Ag1 Se3 Te2 [Immm, #71] by r2SCAN+rVV10 → closest Ag–Se contact distance 2.71 Å, closest Te–Se contact distance 2.84 Å
Na5AmO6 [C2/m] by DFT (r2SCAN) → closest Am–O contact distance 1.96 Å, closest Na–O contact distance 2.31 Å
RbY2AgTe4 [Cmcm] by r2SCAN+rVV10 → closest Ag–Te contact distance 2.75 Å, closest Y–Te contact distance 3.07 Å, closest Rb–Te contact distance 3.47 Å
Ca3Cu2Zn2Si4 [Immm] by DFT (r2SCAN) → closest Cu–Si contact distance 2.33 Å, closest Zn–Si contact distance 2.53 Å, closest Ca–Cu contact distance 3.10 Å, closest Ca–Si contact distance 3.10 Å
Ga1 V2 [Cmcm, #63] by DFT (r2SCAN) → dNN(V–V) 2.54 Å, closest V–Ga contact distance 2.64 Å
LaPrO2Te [I4mm] by DFT (r2SCAN) → closest La–O contact distance 2.37 Å, closest Pr–O contact distance 2.38 Å, closest Pr–Te contact distance 3.55 Å
As1 Bi1 Sb1 [Cm, #8] by r2SCAN+rVV10 → closest Sb–As contact distance 2.71 Å, closest Bi–As contact distance 2.81 Å, dNN(Sb–Sb) 2.90 Å
As2 Fr2 P1 [Fmmm, #69] by r2SCAN+rVV10 → closest As–P contact distance 2.27 Å, closest Fr–As contact distance 3.73 Å